DFT results

r2SCAN+rVV10 with HSE06 band edges gives tetragonal Mo$_3$B$_2$(201) on top of rock-salt NiO(100) (remark: this method failed a lab check: a barrier's change between two metals on one substrate) an electron barrier height of 2.34 eV and a hole barrier height of 2.29 eV.

r2SCAN+rVV10 with HSE06 band edges gives Pm-3m MgPd(100) on P21/c As2Se3(010), fit 2 (remark: this method failed a lab check: a barrier's change between two metals on one substrate) an electron barrier height of 1.16 eV and a hole barrier height of 0.805 eV.